| compound | case | theory | remark | result |
|---|---|---|---|---|
| amorphous indium gallium oxide with an atomic In:Ga ratio of 1:2 | O atom (of a hydroxyl; neighbours Ga at 2.00 Å (which has 5 O), In at 2.19 Å (5 O), In at 2.40 Å (6 O); H at 0.986 Å; 0.99 Å from the defect) at interstitial H (charge +1; as a hydroxyl; nearest metals Ga at 2.5 Å, In at 2.6 Å, Ga at 2.6 Å, In at 2.7 Å and In at 2.9 Å) | LAK ΔSCF on r²SCAN geometries | a learned potential made the glass; without the cell's charged background, about 0.2 eV higher per unit of positive charge | O 1s chemical shift in binding energy, referenced to the average of all O sites in the defect-free film 1.81 eV |
| amorphous-phase InGaZnO4 | O atom (of those within 4 Å) whose 1s level changes most at interstitial H (charge -1) | HSE06 ΔSCF on r²SCAN geometries | not checked against measurements; a learned potential made the glass; without the cell's charged background, about 0.2 eV higher per unit of positive charge; some sites aren't minima in HSE06; some sites include a lasting rearrangement of the glass; most sites probably have a lower form | ΔEB(O 1s) relative to the O average in the defect-free film (mean of 66 sites) -0.32 eV; O 1s chemical shift with respect to the average O 1s binding energy in the defect-free film, lowest of 66 sites -1.24 eV; highest O 1s core-level shift among 66 sites, relative to the mean O 1s binding energy of the defect-free film 0.85 eV; O 1s core-level binding energy shift relative to the O average in the defect-free film, averaged over the 4 sites bonded to 2 Ga and 1 Zn -0.35 eV |
| amorphous InGaZnO4 capped with amorphous SiO2 | O atom (bonded to 1 Si at 1.63 Å and 2 In at 2.10 to 2.47 Å; 2.9 Å from the defect's centre; 1.5 Å into the amorphous InGaZnO4 from the interface) at an O vacancy with added N (charge 0; spin moment 1 μB; 1.3 Å into the amorphous InGaZnO4 from the interface) in a stack | HSE06 ΔSCF | atoms' shifts narrowly missed their lab check; one small model of the interface; the mean of any spin-split line | O 1s core-level shift relative to the same atom in the defect-free structure -0.25 eV |
| single-layer MoS2 with an amorphous SiO2 overlayer | O atom (bonded to 2 Si at 1.62 Å with an angle of 129°; 5.3 Å from the defect's centre; 6.3 Å into the amorphous SiO2 from the interface) at an O vacancy (charge 0; 2.7 Å into the amorphous SiO2 from the interface) in a stack | PBEsol ΔSCF on HSE06+D3(BJ) geometries | atoms' shifts narrowly missed their lab check; one small model of the interface | O 1s binding energy shift relative to the average inside the defect-free amorphous SiO2 -0.16 eV; initial-state O 1s CLS vs. the mean line of the defect-free a-SiO2 interior -0.15 eV; core-hole screening part of the oxygen 1s XPS peak shift from the mean position inside the defect-free amorphous SiO2 layer -0.01 eV |